Task: estimate the DFT-r2SCAN result for an extra La atom in amorphous SiOCN with 11% H (charge +1, mean over cells) (remark: the glass is a bond-switching model).
Answer: Bader net charge qB of La at the initial site of the migration path 2.23 e, net spin moment at the start of migration 0 μ_B, closest-atom distance from La at the starting site for migration 2.27 angstrom and distortion energy of the amorphous matrix in the initial state of migration 7.34 eV

Q: What does DFT-r2SCAN give for La_Ti in titanium disilicide (Fddd, #70)?
A: The Bader charge on La is 1.05 e, the local magnetic moment on La is 0.0 μ_B, the trace of the relaxation volume tensor is 25.8 Å³, the minimum La-Si distance is 2.75 angstrom and the minimum La-Ti distance is 3.11 angstrom.

Task: estimate the DFT-r2SCAN result for an interstitial La impurity in carbon-doped silicon oxide (SiCOH) with 2 CH3 per 3 Si (defect charge +1, ensemble average over cells) (remark: the glass is a bond-switching model; charge or spin leaves the guest in some cells; a saddle is unconfirmed).
Answer: Bader charge of La at the migration saddle point 2.14 e, total magnetization at the diffusion saddle point 0 μ_B, nearest-neighbor distance of La at the transition state of migration 2.02 angstrom and deformation energy of the glass at the diffusion transition state 8.71 eV